- tetragonal hafnium oxide, (100) facet, slab thickness = 5.4 Å: PBE0@PBE calculated direct band gap 5.024 eV; vs observed: bulk HfO2 (phase not stated): smallest direct gap = 5.9 eV
- Cr3S4-type FeTi₂S₄ in C2/m: SevenNet-0 (machine-learned potential) cell volume per atom 15.7 Å³ per atom
- ordered Al₀.₅In₀.₅N in R3̄m, (112̄0) facet, slab thickness = 4.6 Å: MACE-MPA-0 (machine-learned potential) surface energy γ 1.66 J/m^2
- CoNi in R-3m, (11-20) surface, 7.3 Å film: PBEsol surface energy γ 2.83 J/m^2
- L10 AuAg in P4/mmm, (110) facet, slab thickness = 10.3 Å: PBEsol E_vac − EF 4.49 eV
- In₃GaP₂As₂ in Fmm2: PBE mass density 4.919 g/cm³, average nearest-neighbor distance 2.503 Å, unit-cell parameter a 8.410 Å, b lattice parameter 8.440 Å, cell length c 11.91 Å, average distance from In to its 4 nearest neighbors 2.624 Å
- CoNiSi₂ in Pmm2, (110) facet, slab thickness = 6.5 Å: LDA magnetization M 0.00 μ_B/atom
- ordered ZnS₀.₆Se₀.₄ in R3m: PBEsol unit-cell parameter a 3.865 Å, cell length c 47.48 Å
- lithium thiogallate in P3̄m1, (101̄0) facet, slab thickness = 18.3 Å: PBEsol surface energy γ 0.53 J/m^2
- ordered Hf₀.₅Ti₀.₅Si, slab cut parallel to the (100) plane, thickness: approx. 7 Å, indexing: ordered cell, substitution: W for outermost Ti: PBE E_vac − EF 4.10 eV
- Zr₂V₃Zn in R3̄m: PET-OMat-S (machine-learned potential) ΔHf -0.03 eV atom⁻¹
- Mn2P in P-62m, (10-10) surface, 10.4 Å film: PBEsol E_vac − EF 4.42 eV
- Mg₂H₂O₃ in P3̄m1: PBE0@PBE calculated electronic band gap 6.59 eV
- MgSbF5 in P21/c, Ag substituting for Mg, 1 in 4: PBE unit-cell parameter a 5.683 Å, b lattice parameter 10.25 Å, cell length c 8.371 Å, ⟨d⟩ from the doped site to its 6 NNs 2.281 Å, relative change in mean atomic volume 3.944 %
- Cd₃Hg₂S₃Se₂ in R3m, neutral mercury-on-selenium antisite defect (next to 4 Hg), simulation box of 40 atoms: r2SCAN calculated widest band gap in the vicinity of the Fermi level 0.688 eV
- B20 AuBe, (001) facet, slab thickness = 7.0 Å: PBEsol DOS within ~0.2 eV of EF 0.309 states/eV per atom